Pd7InBi2Te2 [I4/mmm, #139] / r²SCAN / volume-normalized absorption cross section of a small nanosphere in water (400–700 nm): 21 μm²/μm³ / volume-normalized absorption cross section of a small nanosphere in water (700–1350 nm): 3.7 μm²/μm³